Calculated properties

[LDA] NiPt2Cu (Pmmm): formation energy per atom = -0.08 eV per atom
[DD-r2SCANH] Cs2SN2 (R-3m): calculated lowest direct band-gap energy E_dir = 2.627 eV
[r2SCAN+SOC] ZrRhPdAl (I-4m2): formation energy per atom = -0.90 eV per atom
[PBEsol] ScNbRu4 (F-43m), using the ScNbCo4 cell parameters: density of states N(E) averaged over approximately EF ± 0.2 eV = 0.923 states/eV per atom
[r²SCAN] CoO (P42/mmc) (remark: doubtful: it relaxed to a cell whose proportions differ from the given one's by over 8%): net magnetic moment μ = 0.50 μ_B/atom
[LDA] ordered InSn0.5Ge0.5Se2 (P2/m): density of states N(E) averaged over approximately EF ± 0.2 eV = 0.430 states/eV per atom
[LDA] B2NP (Pmc21), +3.6% biaxial strain in the (001) plane, other dimensions held: calculated lowest direct band-gap energy E_dir = 0.839 eV
[sX-LDA] KHI2 (I4/mcm) (remark: without LO-TO splitting): highest optical phonon frequency at Γ = 723 cm-1